Simulation summary

crystal  system  theory  remark  result
NH3 adsorbed on amorphous HfO2 with 6.7 F per nm²  molecular adsorption, coverage 0.84 nm⁻²  r2SCAN+rVV10  not checked against measurements; one small patch, and a learned potential made the glass; the surface is metastable, as it has a lower form; a bond of the surface opens  E_ad (negative values indicate attraction to the surface) -1.63 eV
electron-attachment-induced fragmentation of vapor-phase Mo(O)H2 into Mo(O)H⁻ and neutral H  -  CCSD(T)//ωB97X-D3(BJ)  not checked against measurements; some of this molecule's thresholds have a large triples correction; a ground state's spin is unsure  thermochemical reaction threshold ΔE(0 K) 1.77 eV